Computed values

PBEsol predicts that Ti2TlC MAX phase has a line resistivity at 8 nm linewidth and 300 K (square cross-section) of 20.0 μΩ·cm. PBEsol gives LuCuSn in P6_3mc a line resistivity at 8 nm linewidth and 300 K (square cross-section) of 46.7 μΩ·cm. PBEsol gives Li2PtP in R3m a line resistivity at 8 nm linewidth and 300 K (square cross-section) of 20.4 μΩ·cm. PBEsol gives Sc2TcZn in Fm-3m a line resistivity at 8 nm linewidth and 300 K (square cross-section) of 31.5 μΩ·cm. PBEsol gives Y2CoRuGa in Imm2 a line resistivity at 8 nm linewidth and 300 K (square cross-section) of 55.9 μΩ·cm. PBEsol predicts that LiPt2Be in Fm-3m has a line resistivity at 8 nm linewidth and 300 K (square cross-section) of 13.6 μΩ·cm. PBEsol gives NaPdSb in Cmcm a line resistivity at 8 nm linewidth and 300 K (square cross-section) of 121.1 μΩ·cm. PBEsol gives CoNiSi4 in P4/mmm a line resistivity at 8 nm linewidth and 300 K (square cross-section) of 24.6 μΩ·cm. PBEsol gives Pd5TlP in P4/mmm a line resistivity at 8 nm linewidth and 300 K (square cross-section) of 31.1 μΩ·cm. PBEsol gives LaNiP in P6_3/mmc a line resistivity at 8 nm linewidth and 300 K (square cross-section) of 46.2 μΩ·cm. PBEsol predicts that Th2PPo in R-3m has a line resistivity at 8 nm linewidth and 300 K (square cross-section) of 30.3 μΩ·cm. PBEsol predicts that LiAu2 in Immm has a line resistivity at 8 nm linewidth and 300 K (square cross-section) of 7.5 μΩ·cm. PBEsol predicts that Mg2PdPt in I4/mmm has a line resistivity at 8 nm linewidth and 300 K (square cross-section) of 11.1 μΩ·cm. PBEsol gives CaNi2As2 in I4/mmm a line resistivity at 8 nm linewidth and 300 K (square cross-section) of 24.0 μΩ·cm. PBEsol predicts that Ni4PdInP in P4/mmm has a line resistivity at 8 nm linewidth and 300 K (square cross-section) of 30.1 μΩ·cm. PBEsol gives Na2MgP in P4/nmm a line resistivity at 8 nm linewidth and 300 K (square cross-section) of 38.4 μΩ·cm. PBEsol predicts that TiPd3 in I4/mmm has a line resistivity at 8 nm linewidth and 300 K (square cross-section) of 20.1 μΩ·cm. PBEsol gives ScNbB4 in P6/mmm a line resistivity at 8 nm linewidth and 300 K (square cross-section) of 23.2 μΩ·cm. PBEsol predicts that Sc2IrH2 in I4/mmm has a line resistivity at 8 nm linewidth and 300 K (square cross-section) of 20.3 μΩ·cm. PBEsol gives LiMg4In in Amm2 a line resistivity at 8 nm linewidth and 300 K (square cross-section) of 16.5 μΩ·cm. PBEsol predicts that CaGaN in P4/nmm has a line resistivity at 8 nm linewidth and 300 K (square cross-section) of 21.7 μΩ·cm and a density × phonon-limited electrical resistivity at 300 K of 58.3 μΩ cm g/cm³. PBEsol gives CsNaHg4 in P6/mmm a line resistivity at 8 nm linewidth and 300 K (square cross-section) of 61.6 μΩ·cm. PBEsol gives ScSe (scandium monoselenide) in P6_3/mmc a line resistivity at 8 nm linewidth and 300 K (square cross-section) of 37.0 μΩ·cm. PBEsol predicts that CaNiZnGe2 in I-4m2 has a line resistivity at 8 nm linewidth and 300 K (square cross-section) of 25.9 μΩ·cm.